Simulation summary

Within r²SCAN, KTi12Ga3C6O6 (space group P-62m) is found to have a ⟨γ⟩_Wulff of 0.68 J m-2, a fraction of the Wulff shape covered by the predominant {hkl} family of 65 %, a flatness of the equilibrium crystal shape of 3.57, an elongation of the Wulff polyhedron of 1, an equilibrium morphology sphericity of 0.69 and a ΔE_f (5 nm particle) of -1.556 eV atom⁻¹.

AlCu3 (space group Pmmn, orthorhombic) was studied in RPBE (remark: +0.52 eV on another face), where its RPBE-calculated ΔE_ads(O) − ΔE_ads(CO) equals 0.82 eV.

Within r²SCAN, the (10-11) surface plane of Pt7MgLu6 (space group R-3, rhombohedral) is found to have a WF of 3.54 eV.

Within r²SCAN, W3TaN6 (space group Pmn21, orthorhombic) is found to have a crystal density of 12.88 g/cm³, a formation energy with respect to competing phases of 69 meV/atom, an E_coh of 6.74 eV atom⁻¹ and a DOS(E_F) of 0.05 per eV per atom.

Ag4TeO5 (space group C2/c, monoclinic) was studied in r²SCAN, where its ΔH_f equals -0.54 eV atom⁻¹.

Within r²SCAN, ThAl8La7O24 (space group R32, rhombohedral) is found to have a ΔH_f of -3.58 eV atom⁻¹.

In2Ag2TeS3 (space group C2, monoclinic) was studied in r2SCAN+rVV10, where its crystal density equals 5.29 g/cm³, its formation energy with respect to competing phases equals 43 meV/atom and its E_coh equals 3.40 eV atom⁻¹.

Within r²SCAN, B11C3N10 (space group P-6m2, hexagonal) is found to have a crystal density of 2.16 g/cm³, a formation energy with respect to competing phases of 44 meV/atom and an E_coh of 6.90 eV atom⁻¹.